Computed values

We ran PBE+D3(BJ) on C2 N2 Se2 Sr1 in C2/c, No. 15 and found that its theoretical Eg (direct) is 3.440 eV.